Relaxed structures from a DFT study of Ge on As's site at the As core of the 90° Shockley partial in BAs (F-43m)

They can include metastable forms and reference structures, such as a clean host or a free molecule. Learned potentials proposed many of the starting structures, and made any amorphous part.

The defect in the dipole's cell (As287B288Ge), relaxed in r2SCAN:
576
Lattice="16.5858 -16.6472 0.0114 18.557 16.6472 -0.0169 0 0 13.5337" pbc="T T T"
As 17.326 -14.205 0.024
B 19.241 -13.496 0.024
As 13.283 -11.443 0.017
As 19.151 -11.424 0.016
B 15.236 -10.739 0.018
B 21.069 -10.705 0.011
As 9.282 -8.679 0.017
As 15.202 -8.655 0.014
As 21.039 -8.651 0.008
B 17.16 -7.966 0.013
As 17.18 -5.888 0.012
As 22.986 -5.92 0.003
B 24.926 -5.262 0.019
B 7.259 -5.17 0.01
B 13.264 -5.175 0.008
B 19.143 -5.203 0.009
As 24.974 -3.214 0.029
As 30.636 -3.215 0
As 7.191 -3.077 0.003
As 13.343 -3.086 0.009
As 19.227 -3.127 0.009
B 3.216 -2.428 0.024
B 15.356 -2.415 0.009
B 21.198 -2.449 0.001
As 15.575 -0.339 0.022
B 0.987 0.354 0.033
B 17.559 0.351 0.005
As 17.795 2.424 0.009
As 29.991 2.367 0.018
As 6.491 2.488 0.006
As 12.066 2.553 0.023
B 25.827 3.014 0.033
B 19.784 3.117 0.006
B 31.932 3.124 0.011
B 14.002 3.177 0.009
As 25.848 5.132 0.017
As 14.079 5.229 0.009
As 19.891 5.194 0.007
B 27.839 5.845 0.006
B 16.022 5.904 0.006
B 21.874 5.875 0.009
As 10.251 7.979 -0.007
As 16.054 7.965 0.006
As 21.907 7.962 0.007
B 12.192 8.639 0.014
B 17.995 8.661 0.003
B 23.876 8.656 0.011
As 12.181 10.68 0.031
As 17.976 10.733 0.002
As 23.86 10.753 0.004
B 14.104 11.38 -0.004
B 19.915 11.433 0.002
As 19.837 13.511 0.002
B 15.94 14.182 -0.007
B 26.902 -2.587 0.102
As 2.988 -0.337 0.065
B 6.743 0.393 0.078
B 11.606 0.569 0.295
Ge 27.184 -0.579 0.402
B 9.952 0.563 0.991
As 29.443 -0.543 1.55
As 9.326 2.54 1.526
B 10.281 -5.124 1.65
As 10.306 -3.005 1.59
B 7.363 5.966 1.643
As 14.405 -14.216 1.71
B 16.333 -13.502 1.714
As 16.235 -11.428 1.709
As 22.039 -11.397 1.693
B 12.254 -10.783 1.708
B 18.171 -10.731 1.707
As 12.236 -8.671 1.7
As 18.136 -8.659 1.703
As 23.931 -8.65 1.678
B 8.291 -7.963 1.71
B 14.21 -7.969 1.706
B 20.078 -7.963 1.701
B 25.875 -8.003 1.695
As 25.874 -5.974 1.704
As 14.23 -5.873 1.706
As 20.096 -5.897 1.7
As 8.291 -5.838 1.697
B 16.212 -5.194 1.705
B 22.045 -5.219 1.696
As 22.116 -3.151 1.697
As 4.244 -3.102 1.718
As 16.296 -3.112 1.708
B 29.7 -2.572 1.702
B 24.066 -2.49 1.71
B 6.201 -2.365 1.729
B 12.387 -2.353 1.683
B 18.285 -2.427 1.7
As 18.483 -0.352 1.691
As 24.244 -0.403 1.688
B 20.484 0.34 1.668
B 33.23 0.345 1.685
B 14.696 0.365 1.726
As 14.902 2.442 1.702
As 20.746 2.41 1.691
As 3.639 2.455 1.708
B 28.863 2.977 1.705
B 16.864 3.126 1.701
B 22.782 3.074 1.692
B 5.519 3.194 1.688
B 11.179 3.304 1.684
As 28.826 5.116 1.696
As 16.967 5.199 1.698
As 22.86 5.166 1.697
As 11.204 5.309 1.692
B 24.861 5.835 1.717
B 13.143 5.935 1.698
B 18.929 5.891 1.697
As 13.159 7.973 1.705
As 18.967 7.968 1.696
As 24.878 7.955 1.703
B 15.091 8.658 1.697
B 20.926 8.663 1.697
As 15.071 10.714 1.697
As 20.91 10.747 1.695
B 16.994 11.42 1.693
B 22.865 11.457 1.696
As 16.917 13.49 1.687
B 18.83 14.2 1.691
As 18.615 16.292 1.697
B 27.805 -5.317 1.757
As 27.797 -3.287 1.785
As 12.731 -0.281 1.767
B 3.964 0.376 1.769
As 26.729 2.312 1.78
As 6.032 -0.266 1.867
B 26.19 0.291 1.945
As 9.848 -0.236 3.026
B 8.351 3.276 3.249
B 9.404 -2.299 3.291
B 23.297 0.301 3.348
B 30.251 0.296 3.301
As 8.33 5.299 3.314
As 17.331 -14.203 3.405
B 19.242 -13.491 3.407
As 13.28 -11.45 3.397
As 19.15 -11.424 3.398
B 15.234 -10.744 3.398
B 21.071 -10.721 3.392
As 9.28 -8.682 3.399
As 15.202 -8.66 3.396
As 21.037 -8.664 3.39
B 11.25 -7.953 3.387
B 17.16 -7.969 3.394
B 22.969 -7.981 3.376
As 17.18 -5.892 3.394
As 22.973 -5.941 3.385
As 11.258 -5.833 3.369
B 24.915 -5.315 3.389
B 13.252 -5.159 3.398
B 19.141 -5.203 3.391
B 7.31 -5.11 3.398
As 24.93 -3.295 3.395
As 30.64 -3.207 3.403
As 13.311 -3.062 3.407
As 19.224 -3.13 3.39
As 7.298 -2.973 3.392
B 3.199 -2.433 3.401
B 15.341 -2.407 3.404
B 21.187 -2.446 3.385
As 21.349 -0.37 3.373
As 32.278 -0.378 3.351
As 2.971 -0.34 3.415
As 15.556 -0.333 3.44
B 0.996 0.356 3.392
B 11.79 0.395 3.442
B 17.565 0.352 3.409
As 17.8 2.425 3.392
As 23.716 2.363 3.415
As 29.966 2.375 3.374
As 12.028 2.483 3.372
As 6.469 2.556 3.394
B 13.978 3.142 3.391
B 19.792 3.115 3.386
B 31.923 3.116 3.378
As 25.842 5.133 3.437
As 14.065 5.209 3.389
As 19.896 5.195 3.387
B 27.839 5.839 3.396
B 16.014 5.891 3.389
B 21.881 5.878 3.387
B 10.252 5.968 3.376
As 10.252 7.994 3.387
As 16.048 7.957 3.387
As 21.916 7.972 3.386
B 12.196 8.637 3.402
B 17.991 8.655 3.388
B 23.891 8.674 3.391
As 12.189 10.671 3.419
As 17.973 10.728 3.385
As 23.887 10.786 3.385
B 14.104 11.384 3.397
B 19.91 11.428 3.385
As 19.828 13.504 3.381
B 15.938 14.182 3.379
B 26.826 -2.591 3.5
B 25.814 3.019 3.476
B 6.923 0.561 3.692
As 26.511 -0.584 3.799
B 8.569 0.555 4.4
As 24.229 -0.562 4.931
As 9.191 2.522 4.927
As 10.293 -3.005 5.04
As 29.482 -0.411 5.046
B 33.229 0.344 5.046
B 7.371 5.955 5.03
As 14.392 -14.219 5.089
B 16.326 -13.507 5.095
As 16.231 -11.432 5.092
As 22.037 -11.388 5.091
B 12.28 -10.75 5.089
B 18.168 -10.736 5.091
As 12.251 -8.654 5.079
As 18.132 -8.664 5.087
As 23.936 -8.651 5.065
B 8.289 -7.967 5.091
B 14.219 -7.96 5.086
B 20.073 -7.972 5.082
B 25.874 -7.987 5.087
As 25.874 -5.955 5.094
As 14.238 -5.872 5.083
As 20.086 -5.911 5.083
As 8.291 -5.844 5.086
B 27.81 -5.304 5.121
B 16.218 -5.194 5.085
B 22.03 -5.242 5.077
B 10.275 -5.125 5.066
As 22.083 -3.192 5.078
As 4.224 -3.12 5.085
As 16.305 -3.116 5.086
B 24.021 -2.577 5.073
B 29.662 -2.507 5.085
B 6.161 -2.368 5.082
B 18.292 -2.426 5.083
B 12.339 -2.348 5.12
As 18.493 -0.351 5.092
B 20.471 0.346 5.073
B 3.846 0.372 5.121
B 14.579 0.371 5.145
As 14.887 2.44 5.091
As 20.732 2.417 5.084
As 3.636 2.461 5.089
B 16.86 3.121 5.082
B 22.75 3.097 5.083
B 28.955 3.083 5.093
B 5.523 3.214 5.091
B 11.129 3.176 5.059
As 11.177 5.236 5.063
As 16.965 5.197 5.081
As 22.849 5.181 5.085
As 28.878 5.172 5.083
B 13.123 5.899 5.081
B 18.929 5.887 5.079
B 24.846 5.861 5.103
As 13.148 7.95 5.088
As 18.966 7.964 5.078
As 24.872 7.967 5.088
B 15.087 8.638 5.08
B 20.924 8.656 5.079
As 15.074 10.694 5.078
As 20.906 10.74 5.075
B 16.994 11.417 5.076
B 22.858 11.444 5.076
As 16.924 13.491 5.07
B 18.839 14.2 5.074
As 18.634 16.294 5.064
As 27.797 -3.271 5.154
As 5.798 -0.286 5.172
As 12.499 -0.258 5.241
As 26.986 2.347 5.162
B 27.529 0.302 5.32
As 8.675 -0.266 6.405
B 9.139 -2.329 6.665
As 21.428 -0.377 6.73
As 32.357 -0.375 6.747
B 23.477 0.302 6.7
B 30.413 0.301 6.712
As 23.753 2.371 6.745
B 8.348 3.255 6.66
As 8.322 5.284 6.717
As 17.328 -14.204 6.79
B 19.242 -13.495 6.79
As 13.285 -11.442 6.784
As 19.152 -11.423 6.783
B 15.237 -10.738 6.785
B 21.07 -10.703 6.778
As 9.282 -8.679 6.784
As 15.202 -8.655 6.78
As 21.041 -8.649 6.775
B 11.255 -7.963 6.769
B 17.16 -7.966 6.78
B 22.978 -7.964 6.76
As 11.271 -5.854 6.751
As 17.18 -5.888 6.779
As 22.988 -5.915 6.77
B 24.934 -5.259 6.785
B 7.259 -5.169 6.777
B 13.263 -5.175 6.775
B 19.143 -5.202 6.776
As 24.966 -3.207 6.795
As 30.641 -3.223 6.761
As 7.192 -3.077 6.77
As 13.343 -3.087 6.776
As 19.225 -3.127 6.776
B 3.217 -2.429 6.792
B 15.356 -2.415 6.776
B 21.196 -2.449 6.768
As 2.991 -0.337 6.833
As 15.575 -0.339 6.79
B 0.992 0.354 6.8
B 6.743 0.394 6.844
B 17.558 0.351 6.772
As 17.794 2.424 6.776
As 29.996 2.373 6.782
As 6.491 2.488 6.773
As 12.066 2.553 6.79
B 25.826 3.013 6.801
B 19.783 3.118 6.773
B 31.938 3.126 6.777
B 14.003 3.177 6.776
As 25.848 5.133 6.783
As 14.079 5.227 6.775
As 19.891 5.194 6.774
B 27.84 5.844 6.772
B 10.251 5.946 6.752
B 16.022 5.903 6.773
B 21.873 5.876 6.776
As 10.252 7.978 6.759
As 16.054 7.964 6.773
As 21.907 7.963 6.774
B 12.192 8.637 6.781
B 17.996 8.66 6.77
B 23.875 8.657 6.778
As 12.182 10.678 6.797
As 17.977 10.732 6.769
As 23.86 10.754 6.771
B 14.106 11.374 6.762
B 19.916 11.433 6.769
As 19.838 13.51 6.769
B 15.943 14.179 6.76
B 26.909 -2.583 6.873
B 11.606 0.569 7.062
As 27.215 -0.586 7.175
B 9.952 0.563 7.758
As 29.492 -0.555 8.312
As 9.327 2.54 8.293
As 23.932 -8.649 8.445
B 10.281 -5.124 8.417
As 10.306 -3.005 8.357
B 12.387 -2.353 8.45
As 24.237 -0.408 8.447
B 20.482 0.341 8.435
B 7.364 5.967 8.41
As 14.407 -14.215 8.478
B 16.335 -13.501 8.481
As 16.236 -11.428 8.475
As 22.04 -11.397 8.46
B 12.255 -10.783 8.474
B 18.172 -10.731 8.474
As 12.236 -8.671 8.467
As 18.137 -8.658 8.47
B 8.291 -7.963 8.476
B 14.211 -7.969 8.473
B 20.079 -7.962 8.468
B 25.876 -8.003 8.462
As 25.874 -5.974 8.471
As 14.23 -5.873 8.473
As 20.096 -5.897 8.467
As 8.291 -5.838 8.464
B 27.806 -5.32 8.52
B 16.212 -5.194 8.472
B 22.045 -5.219 8.463
As 22.113 -3.151 8.464
As 4.244 -3.102 8.485
As 16.296 -3.112 8.475
B 29.703 -2.582 8.464
B 24.066 -2.492 8.481
B 6.202 -2.365 8.496
B 18.285 -2.427 8.467
As 18.482 -0.352 8.459
As 12.73 -0.281 8.534
B 33.234 0.346 8.45
B 3.966 0.376 8.536
B 14.695 0.365 8.493
As 26.737 2.312 8.543
As 14.902 2.442 8.47
As 20.745 2.411 8.458
As 3.64 2.455 8.475
B 28.872 2.979 8.472
B 16.864 3.126 8.469
B 22.782 3.074 8.46
B 5.519 3.194 8.455
B 11.179 3.304 8.451
As 28.827 5.118 8.463
As 16.967 5.199 8.465
As 22.859 5.167 8.464
As 11.205 5.308 8.459
B 24.86 5.836 8.484
B 13.144 5.933 8.464
B 18.929 5.891 8.465
As 13.16 7.971 8.471
As 18.967 7.968 8.464
As 24.878 7.956 8.469
B 15.091 8.656 8.464
B 20.926 8.663 8.464
As 15.073 10.713 8.464
As 20.911 10.747 8.463
B 16.995 11.419 8.46
B 22.865 11.457 8.464
As 16.919 13.488 8.454
B 18.831 14.2 8.458
As 18.619 16.292 8.463
As 27.799 -3.29 8.567
As 6.033 -0.266 8.634
B 26.192 0.277 8.706
As 9.848 -0.236 9.793
B 8.351 3.276 10.015
B 22.97 -7.981 10.143
As 11.258 -5.833 10.136
B 9.404 -2.299 10.058
As 21.353 -0.37 10.138
As 32.281 -0.382 10.11
B 23.305 0.301 10.113
B 30.245 0.306 10.088
As 29.966 2.381 10.146
As 12.028 2.483 10.139
B 31.925 3.116 10.145
As 8.33 5.299 10.081
B 10.252 5.968 10.143
As 19.829 13.504 10.148
B 15.939 14.181 10.144
As 17.331 -14.203 10.172
B 19.243 -13.491 10.174
As 13.28 -11.449 10.165
As 19.15 -11.424 10.165
B 15.235 -10.743 10.165
B 21.072 -10.721 10.158
As 9.28 -8.682 10.166
As 15.202 -8.66 10.163
As 21.038 -8.664 10.157
B 11.25 -7.953 10.154
B 17.16 -7.969 10.161
As 17.181 -5.892 10.16
As 22.973 -5.941 10.153
B 24.915 -5.316 10.157
B 13.252 -5.159 10.165
B 19.142 -5.203 10.158
B 7.31 -5.11 10.165
As 24.931 -3.296 10.165
As 30.638 -3.205 10.178
As 13.311 -3.062 10.174
As 19.224 -3.13 10.156
As 7.298 -2.973 10.16
B 3.199 -2.433 10.168
B 15.341 -2.407 10.171
B 21.187 -2.446 10.153
As 2.972 -0.34 10.182
As 15.556 -0.333 10.207
B 0.997 0.357 10.158
B 11.79 0.395 10.209
B 17.565 0.352 10.176
As 17.8 2.425 10.16
As 23.718 2.363 10.181
As 6.469 2.556 10.161
B 25.818 3.014 10.244
B 13.977 3.142 10.158
B 19.792 3.115 10.153
As 25.842 5.13 10.199
As 14.065 5.209 10.156
As 19.896 5.195 10.154
B 27.839 5.838 10.163
B 16.014 5.891 10.156
B 21.881 5.878 10.155
As 10.252 7.993 10.154
As 16.048 7.957 10.155
As 21.916 7.972 10.153
B 12.197 8.636 10.165
B 17.991 8.655 10.155
B 23.891 8.674 10.157
As 12.189 10.668 10.186
As 17.973 10.728 10.152
As 23.888 10.786 10.151
B 14.103 11.385 10.163
B 19.91 11.428 10.152
B 26.829 -2.593 10.276
B 6.923 0.561 10.459
As 26.523 -0.584 10.581
B 8.569 0.555 11.167
As 24.234 -0.568 11.696
As 9.191 2.522 11.694
As 12.252 -8.653 11.846
As 23.935 -8.652 11.832
B 20.072 -7.973 11.849
As 20.086 -5.911 11.85
B 22.03 -5.243 11.844
B 10.275 -5.126 11.833
As 22.084 -3.192 11.845
As 10.293 -3.005 11.807
B 24.024 -2.582 11.844
B 6.16 -2.368 11.849
As 29.469 -0.404 11.822
B 20.475 0.346 11.84
B 33.226 0.344 11.816
B 16.86 3.121 11.85
B 11.129 3.177 11.826
As 11.177 5.237 11.83
As 16.965 5.197 11.848
B 13.122 5.9 11.848
B 18.929 5.887 11.846
B 7.371 5.954 11.797
As 18.966 7.964 11.845
B 15.086 8.639 11.846
B 20.925 8.656 11.846
As 15.073 10.696 11.846
As 20.906 10.74 11.842
B 16.993 11.418 11.843
B 22.858 11.444 11.842
As 16.922 13.492 11.839
B 18.837 14.201 11.84
As 18.631 16.294 11.827
As 14.391 -14.219 11.858
B 16.325 -13.508 11.862
As 16.23 -11.433 11.859
As 22.036 -11.389 11.858
B 12.28 -10.749 11.856
B 18.168 -10.736 11.857
As 18.132 -8.664 11.854
B 8.289 -7.967 11.858
B 14.22 -7.96 11.853
B 25.873 -7.987 11.853
As 25.874 -5.956 11.863
As 14.238 -5.871 11.85
As 8.291 -5.844 11.853
B 27.811 -5.307 11.884
B 16.218 -5.193 11.852
As 27.793 -3.278 11.933
As 4.224 -3.12 11.852
As 16.306 -3.116 11.853
B 29.655 -2.502 11.856
B 18.293 -2.426 11.85
B 12.339 -2.348 11.887
As 18.496 -0.351 11.858
As 5.798 -0.286 11.939
B 3.846 0.372 11.888
B 14.579 0.371 11.912
As 26.986 2.348 11.923
As 14.887 2.441 11.858
As 20.733 2.417 11.85
As 3.636 2.461 11.856
B 22.751 3.096 11.851
B 28.952 3.087 11.864
B 5.523 3.213 11.858
As 22.85 5.18 11.851
As 28.879 5.173 11.851
B 24.847 5.858 11.868
As 13.148 7.951 11.854
As 24.873 7.965 11.854
As 12.499 -0.258 12.008
B 27.528 0.317 12.089
As 8.675 -0.265 13.172
B 9.139 -2.329 13.432
B 8.348 3.255 13.427
B 11.255 -7.963 13.536
B 22.975 -7.967 13.527
As 11.271 -5.854 13.518
As 21.434 -0.378 13.497
As 32.35 -0.373 13.513
B 23.485 0.302 13.47
B 30.413 0.294 13.491
As 23.757 2.371 13.512
As 8.322 5.284 13.484
B 10.25 5.946 13.519
